compound; case; method; remark; core-level Ge 3d5/2 binding energy (from the vacuum level of the adsorbate-free surface, calibrated to one measured line) [eV]; core-level Ge 3d5/2 binding-energy shift (relative to the substrate's own line) [eV]
bare Ge(100), with buckled dimers (p(2×2)); "surface Ge atom (bonded to 3 Ge, and to Pt of the adsorbate; 0.4 Å below the adsorbate-free surface's top heavy atom) beside reacted Pt(MeCp)Me3 (split into C8H13Pt (on Ge) and CH3 (on Ge)), coverage 0.78 per nm²"; PBEsol ΔSCF on r²SCAN+rVV10 geometries; "its lab check passed, but had no case like this; a 3p hole stands in for the 3d one; other products may be lower"; 33.90; 0.07